Simulation summary

HSE06 on r2SCAN+rVV10 geometries run on polar orthorhombic (Pca21) HfO2 with Y on 6.25% of the cation sites and compensating vacancies on 1.56% of the O sites, (111) film at 0% biaxial strain, one quasi-random Hf30Y2O63 cell, uniform polarization reversal through the tetragonal structure (remark: not checked against measurements) finished: switching barrier = 64.9 meV per formula unit